DFT results

[PBEsol+DMFT at 600 K with a fixed double counting, paramagnetic] Nb₂Co₃Si [P6₃/mmc]: E_g (DMFT, paramagnetic) = 0.0 eV, DFT+DMFT mass enhancement factor = 1.27, Sommerfeld coefficient γ per formula unit from DMFT = 19.4 mJ/(mol K²), largest instantaneous local magnetic moment along one axis from DMFT = 1.73 μB, largest screened local moment along one axis from paramagnetic DMFT = 0.20 μB
[DFT-r2SCAN] Au₇ZnAl₂ [I4/mmm], (116) surface: work function Φ = 4.79 eV